{"formula": "AlTe (aluminum monotelluride)", "sg": "Fm-3m, cubic", "xc": "HSE06", "density of electronic states g(E) within roughly 0.4 eV on either side of the Fermi level [states/eV per atom]": 0.388}
{"formula": "Zr2Sn2S5Se2Te", "sg": "P3m1", "case": "2 + 2 superlattice", "xc": "HSE06+D3(BJ)", "density of electronic states g(E) within roughly 0.4 eV on either side of the Fermi level [states/eV per atom]": 0.092}
{"formula": "Hf4Au2AlIn", "sg": "P4/mmm, tetragonal", "case": "superlattice with 1/1 periodicity", "xc": "rVV10", "density of electronic states g(E) within roughly 0.4 eV on either side of the Fermi level [states/eV per atom]": 0.839}
{"formula": "Ti6TlInN2", "sg": "P4/mmm, tetragonal", "case": "superlattice with 1/1 periodicity", "xc": "r2SCAN", "density of electronic states g(E) within roughly 0.4 eV on either side of the Fermi level [states/eV per atom]": 1.021}
{"formula": "MnCo2Al4", "sg": "P4/mmm, tetragonal", "xc": "MVS", "remark": "not the ground state", "density of electronic states g(E) within roughly 0.4 eV on either side of the Fermi level [states/eV per atom]": 0.507, "spin polarization around the Fermi energy [%]": 7.51, "largest single-site spin moment (m_max) [Bohr magnetons]": 3.116}
{"formula": "TiCoGe", "sg": "Pnma, orthorhombic", "xc": "HSEsol", "density of electronic states g(E) within roughly 0.4 eV on either side of the Fermi level [states/eV per atom]": 0.450}
{"formula": "MoWN2", "sg": "P-6m2, hexagonal", "case": "superlattice with 1/1 periodicity", "xc": "HSE06", "density of electronic states g(E) within roughly 0.4 eV on either side of the Fermi level [states/eV per atom]": 0.450}
{"formula": "TaVPd", "sg": "P4mm", "case": "1 + 1 superlattice", "xc": "PBEsol", "density of electronic states g(E) within roughly 0.4 eV on either side of the Fermi level [states/eV per atom]": 0.928}